crystal & symmetry & case & theory & result \\
\hline
cubic rhenium trioxide & Pm-3m & +1.5% uniaxial strain along [111], other dimensions held & MS-B86bl & density of states N(E) averaged over approximately E$_{F}$ ± 0.2 eV 0.229 states/eV per atom; mean Fermi velocity ⟨v$_{F}$⟩ 8.471 10⁵ m/s; ΔE vs. the undeformed cell 2.915 meV per atom; σ$_{uniaxial}$ (tensile > 0) 5.087 GPa \\
epsilon-Au$_{3}$In & - & - & WC & density of states N(E) averaged over approximately E$_{F}$ ± 0.2 eV 0.313 states/eV per atom \\
Au$_{5}$SbZr & P4/mmm & - & mBEEF & density of states N(E) averaged over approximately E$_{F}$ ± 0.2 eV 0.508 states/eV per atom \\
WRu2Cu & P4/mmm & on the lattice of WPt2Cu & DFT (PBEsol) & density of states N(E) averaged over approximately E$_{F}$ ± 0.2 eV 1.270 states/eV per atom; direction-averaged ω$_{p}$ 6.270 eV; basal-plane Drude plasma energy ħω_p 6.827 eV; unscreened plasma frequency along c 4.971 eV; directionally averaged resistivity–mean free path product 5.722 10⁻¹⁶ Ω m²; ρλ figure of merit for basal-plane transport 4.996 10⁻¹⁶ Ω m² \\